Simulation summary

Crystal & Symmetry & Functional & a [Å] & Unit-cell parameter b [Å] & c [Å] \\
\hline
Sn$_2$Si$_3$Ge$_5$ & Cm & DFT (r2SCAN) & 7.072 & 20.36 & 4.067 \\